Computed values

At the DFT (LDA) level, cadmium manganese selenide (CdMnSe2) (Pm, No. 6) (+1% biaxial strain in the (100) plane) shows a max. atomic spin moment ms of 4.506 μB, a strain energy per atom of 1.362 meV per atom and an average in-plane stress (tensile positive) of 0.872 GPa.
At the DFT-r2SCAN level, TiVSiGe (Pm, No. 6) (+1.6% biaxial strain in the (010) plane) shows a DOS within ~0.2 eV of EF of 0.564 states/eV per atom and an avg. Fermi velocity vF of 3.743 10⁵ m/s.
At the GFN1-xTB (tight binding) level, SiGe (R3m, No. 160) (-3% biaxial strain in the (11-20) plane, other dimensions held) shows a strain energy per atom of 26.16 meV per atom and an average in-plane stress (tensile positive) of -6.449 GPa.
At the DFT-r2SCAN level, Cd2SeTe (R3m, No. 160) shows a calculated band gap of 0.63 eV.
According to DFT-PBEsol, CdZn3SeTe3 (P3m1, No. 156) (at 1.5 GPa) has an a of 4.230 Å, a lattice constant c of 14.04 Å, a density of 5.882 g/cm^3, an avg. NN distance rNN of 2.579 Å, a distance from tellurium to the closest atom in its first coordination shell of 2.591 Å and a longest center-to-vertex distance in the Te coordination polyhedron of 2.723 Å.
According to DFT-PBEsol, potassium lanthanum bromide (K3LaBr6) (Fm-3m, No. 225) has a mean atomic volume of 41.9 Å^3/atom.
According to rev-vdW-DF2, SnCdSTe (R3m, No. 160) has a ΔHf of -0.41 eV/atom.
According to PW91, the Co-Ni-Pd compound Co3Ni2Pd (P-3m1, No. 164) has a DOS within ~0.2 eV of EF of 1.182 states/eV per atom, a near-EF spin polarization of -70.60 % and a max. atomic spin moment ms of 1.784 μB.